First-principles data

PBEsol predicts that SnGe (space group #216) has a formation energy of 0.03 eV per atom.